| crystal | symmetry | case | theory | remark | result |
|---|---|---|---|---|---|
| Rh2Pt | Pnma | - | PBEsol | - | average DOS within approximately ±0.4 eV of the Fermi level 1.522 states/eV per atom; modulus of rigidity (Hill average) 146.8 GPa; VRH-averaged elastic modulus E 377.4 GPa; Poisson's ratio (Hill) 0.286; longitudinal wave speed cL in a polycrystal 5.558 km s⁻¹; isotropic aggregate VS 3.043 km s⁻¹ |
| SrMgAlSn₂ | I-4m2 | Ga substitutional on Sn (GaSn), 1/10 substitution | r2SCAN+SOC | - | average DOS within approximately ±0.4 eV of the Fermi level 0.367 states/eV per atom |
| rock-salt YP | Fm-3m | S substituting for P, 1 in 16 | WC | - | average DOS within approximately ±0.4 eV of the Fermi level 0.128 states/eV per atom |
| PdAgCu4Sn2 | Pm | neutral Cu vacancy (site 3 of 4), 32-atom cell | r2SCAN | - | average DOS within approximately ±0.4 eV of the Fermi level 0.311 states/eV per atom |
| LaPdGa₂Al₄ | P4/mmm | - | PBEsol | - | average DOS within approximately ±0.4 eV of the Fermi level 0.242 states/eV per atom |
| LaIr2Ga2 | I4/mmm | neutral La-on-Ga antisite, 25-atom cell | r2SCAN+SOC | - | average DOS within approximately ±0.4 eV of the Fermi level 0.405 states/eV per atom |
| MgScAu₂Si₂ | P-6m2 | neutral Au-on-Sc antisite defect (AuSc), 24-atom supercell | HSE06 | - | average DOS within approximately ±0.4 eV of the Fermi level 0.239 states/eV per atom |
| LaCu₄Al | Cmmm | - | WC | - | average DOS within approximately ±0.4 eV of the Fermi level 0.533 states/eV per atom |
| HfZrTa2Te8 | P-3m1 | - | r2SCAN+D3(BJ)-ATM | - | average DOS within approximately ±0.4 eV of the Fermi level 0.432 states/eV per atom |
| NbPd₂Al₃ | P4/mmm | Hf substitutional on Nb (HfNb), 1/4 substitution | LDA | - | average DOS within approximately ±0.4 eV of the Fermi level 0.381 states/eV per atom |
| ZrTiNbN₃ | C2/c | - | r2SCAN | - | average DOS within approximately ±0.4 eV of the Fermi level 0.408 states/eV per atom |
| Ti₂Mn₂Ir₂AlGe | P-4m2 | neutral vacancy on the Ge sublattice (VGe), 32-atom supercell | PBEsol | - | average DOS within approximately ±0.4 eV of the Fermi level 0.659 states/eV per atom; DOS spin polarization near EF -49.52 %; M_tot per cell 7.597 μB; maximum site-projected spin moment 2.098 μB |
| PdPtPTe₃ | C2/m | - | r2SCAN | - | average DOS within approximately ±0.4 eV of the Fermi level 0.361 states/eV per atom; alloy formation enthalpy from the P-3m1 parent compounds Pd₂PTe₃ and Pt₂PTe₃ 5.484 meV per atom |
| TaW₃MoN₅ | P3m1 | - | r2SCAN+D3(BJ)-ATM | - | average DOS within approximately ±0.4 eV of the Fermi level 0.440 states/eV per atom |
| rock-salt CeN | - | - | MS0 | - | average DOS within approximately ±0.4 eV of the Fermi level 1.153 states/eV per atom |
| Sc2InN | R-3m | neutral Sc vacancy, 28-atom cell | SCAN+rVV10 | - | average DOS within approximately ±0.4 eV of the Fermi level 0.483 states/eV per atom |
| Pd2Ni3GeSi3 | Amm2 | - | vdW-DF2 | - | average DOS within approximately ±0.4 eV of the Fermi level 0.405 states/eV per atom |
| TiMo₃S₆Te₂ | P1 | neutral interstitial Te (Teᵢ), 24-atom supercell | HSE06+D3(BJ) | doubtful: the cells may differ in a second way, such as a distortion that only some of them made, so their differences needn't come from the stated change | average DOS within approximately ±0.4 eV of the Fermi level 0.247 states/eV per atom |
| LuPt₂Si₂ | P4/nmm | - | LDA | - | average DOS within approximately ±0.4 eV of the Fermi level 0.446 states/eV per atom |
| TaVAl6 | P4/mmm | Ge substituting for Al (next to 8 Al and 4 V), 4.17% Ge | mBEEF | - | average DOS within approximately ±0.4 eV of the Fermi level 0.236 states/eV per atom |
| La₄BiAsSe₂ | P2/m | Pb substitutional on Bi (PbBi), 16.7% Pb doping | vdW-DF3-opt1 | - | average DOS within approximately ±0.4 eV of the Fermi level 0.424 states/eV per atom |
| Pt₅P₂ | C2/c | - | PBEsol | - | average DOS within approximately ±0.4 eV of the Fermi level 0.421 states/eV per atom |
| Cu₃Sn | P6₃/mmc | W substitutional on Cu (WCu), 1/18 substitution | PBEsol | - | average DOS within approximately ±0.4 eV of the Fermi level 0.359 states/eV per atom |
| Ag3AsO4 | P-43n | - | PBEsol | - | average DOS within approximately ±0.4 eV of the Fermi level 0.322 states/eV per atom |